Calculated properties

Task: estimate the r²SCAN+rVV10 result for MgBeTe2 (Pna21).
Answer: calculated density 4.35 g cm⁻³, ΔE vs. competing phases 36 meV per atom and atomisation energy per atom 3.37 eV per atom

Q: What does r2SCAN give for a neutral Fe vacancy defect in Ti3Fe3AlSb3 (Imm2, no. 44)?
A: The total magnetic moment difference (cell with one vacancy minus perfect cell) is 0.00 Bohr magnetons.

Q: What does r2SCAN give for the (101) surface plane of Cs12TiSn3Te12 (P1, no. 1)?
A: The E_surf is 0.22 J/m2.

Task: estimate the r2SCAN result for Hf2B3 (Cmcm).
Answer: magnetic moment per atom 0.00 μB/atom

Task: estimate the r2SCAN result for Li11Mg2N5 (P6_3/mmc, no. 194).
Answer: magnetic moment per atom 0.00 μB/atom

Task: estimate the RPBE result for the (100) surface plane of NaCl-type yttrium monotelluride (slab: large).
Answer: RPBE adsorption energy of H 0.15 eV

Task: estimate the r²SCAN+U result for the (001) surface plane of MnTi3O8 (P2/m, no. 10) (on: cation) (remark: with the H2O split).
Answer: adsorption energy E_ads of H2O on a surface metal or metalloid cation -0.96 eV and E_ads(H2O) − E_ads(NH3) on a metal or metalloid ion 0.29 eV

Task: estimate the r2SCAN result for NaAgMgSiO4 (Pc, no. 7).
Answer: modulus of elasticity in shear 36 GPa and E 96 GPa

Q: What does PBEsol give for the (001) surface plane of BaMgPd (P4/nmm, no. 129)?
A: The work function Φ is 2.16 eV.

Task: estimate the r²SCAN+U+rVV10 result for the (101) surface plane of Cu(O2)2 (Pnnm, no. 58).
Answer: E_surf 0.58 J/m2

Task: estimate the r2SCAN result for the (11-20) surface of Ni3Ga3Ge2 (R3m) (no spin).
Answer: work function Φ 4.76 eV

Q: What does r2SCAN give for Mg2Cd15Al2Si6O32 (P-1, no. 2)?
A: The modulus of elasticity in shear is 38 GPa and the E is 104 GPa.

Task: estimate the r2SCAN result for Sr3GeO5 (P4/ncc, no. 130).
Answer: magnetic moment per atom 0.00 μB/atom

Task: estimate the r2SCAN result for Pt4Bi3Sb5 (P1).
Answer: compression modulus 106 GPa

Q: What does r²SCAN+rVV10 give for the (01-1) surface plane of Ag4Co3ReTe16 (P-1, no. 2)?
A: The E_surf is 0.54 J/m2.

Q: What does r2SCAN give for La2BiO2 (Cmce, no. 64)?
A: The calculated density is 7.22 g cm⁻³, the ΔE vs. competing phases is -107 meV per atom and the atomisation energy per atom is 6.10 eV per atom.

Task: estimate the r2SCAN result for the (11-21) surface plane of SrPt3Al2 (P6/mmm, no. 191).
Answer: E_surf 1.38 J/m2

Q: What does r2SCAN give for VPt2N (R3m, no. 160)?
A: The modulus of elasticity in shear is 63 GPa and the E is 175 GPa.

Task: estimate the r2SCAN result for MnNi2Pt3 (P4/mmm, no. 123).
Answer: formation energy from the elements -0.34 eV per atom

Task: estimate the r²SCAN+rVV10 result for Mg3Se2S (Immm, no. 71).
Answer: modulus of elasticity in shear 51 GPa and E 124 GPa

Q: What does r2SCAN give for ordered MgSe0.8125S0.1875 (P6_3/mmc, no. 194)?
A: The compression modulus is 68 GPa.

Task: estimate the r²SCAN+U result for CuAl2O4 (P4122).
Answer: calculated density 4.59 g cm⁻³
As measured, CuAl2O4 (Fd-3m) has a density of 4532 kg/m³ (293 K).

Task: estimate the r2SCAN result for LaBiMnO6 (P-31c, no. 163).
Answer: compression modulus 138 GPa

Task: estimate the r2SCAN result for NiPd2AlSi2 (Pnma, no. 62).
Answer: compression modulus 160 GPa